First-principles data

Compound; Space group; Method; Remark; SrAg₂Te₂–SrAg₂S₂ mixing energy (I4/mmm endmembers as reference) [meV atom⁻¹]
SrAg2TeS; Cmcm; PBEsol; doubtful: the cell and its end members may not have kept one structure; 6.726
Sr₂Ag₄Te₃S; Amm2; PET-MAD-S 1.6+D3(BJ) (machine-learned potential); doubtful: the cell and its end members may not have kept one structure; 22.32